DFT results

H loss from CH<sub>3</sub>OH* to give CH<sub>3</sub>O* and H* on the Si-terminated (210) facet of HfSi (axis convention b < c < a) by RPBE//rev-vdW-DF2 (remark: not checked against measurements) → reaction energy for separately adsorbed reactants and products -0.60 eV
the reaction Hacac* → acac* + H* on Al/Ru-terminated RuAl(110), Hacac: acetylacetone (enol), acac: acetylacetonate by rev-vdW-DF2 (remark: not checked against measurements) → reaction energy for separately adsorbed reactants and products -0.79 eV